First-principles data

| Formula | Case | Theory | Remark | Result |
|---|---|---|---|---|
| isolated neutral Fe–Cd diatomic system | lowest electronic state found, head-on collision, by centre-of-mass energy | scalar-relativistic PBE0 | not checked against measurements | apsis of the collision at 1000 eV 0.608 angstrom; apsis of the collision at 3000 eV 0.433 angstrom |
| electron-induced heterolytic cleavage CCl3O → COCl2⁺ + Cl⁻ in the gas phase | parent molecule: trichloromethoxy radical | B2GP-PLYP-D3(BJ)//ωB97X-D3(BJ) | not checked against measurements | thermodynamic threshold energy at 0 K 7.18 eV |